{"formula": "SiO2 on the polar faces of GaN", "case": "Ga atom (bonded to 2 N at 1.89 to 1.95 Å and 2 O at 1.98 to 2.00 Å; bonded to the added O; 0.8 Å into the GaN from the interface at the Ga face (0001) of GaN) at an N vacancy with added O (charge +1; 1.3 Å into the GaN from the interface at the Ga face (0001) of GaN) in a stack", "xc": "HSE", "remark": "one small model of the interface", "intrinsic-atomic-orbital (IAO) charge of Ga (ground state) [e]": 1.04}